{"compound": "Ga₃AlMg₂O₈", "space_group": "R-3m", "system": "+3% [11-20]/[1-100] shear strain", "method": "DFT-r2SCAN", "static dielectric constant": 9}
{"compound": "SrRaSTe", "space_group": "R3m", "method": "DFT-PBEsol", "static dielectric constant": 13}
{"compound": "scheelite-type zirconium germanate", "system": "+3% isotropic strain within the (001) plane", "method": "DFT-r2SCAN", "static dielectric constant": 19}
{"compound": "ZnCaBaP₂", "space_group": "Cmc2₁", "method": "DFT-PBEsol", "remark": "doubtful", "static dielectric constant": 19}
{"compound": "scheelite lutetium niobate", "space_group": "I4₁/a", "system": "-0.5% isotropic strain within the (001) plane", "method": "DFT-r2SCAN", "static dielectric constant": 21, "measured": "unstrained LuNbO4 (C2/c): static permittivity 17.4 (ceramic, microwave frequency (GHz))"}
{"compound": "MgRb₂Cl₂Br₂", "space_group": "I4/mmm", "method": "DFT-PBEsol", "static dielectric constant": 7}
{"compound": "PbBaBO₃Br", "space_group": "P3", "method": "DFT (LDA)", "static dielectric constant": 9}
{"compound": "InKCl₃", "space_group": "R3", "system": "+0.5% isotropic strain within the (0001) plane", "method": "DFT-PBEsol", "static dielectric constant": 10}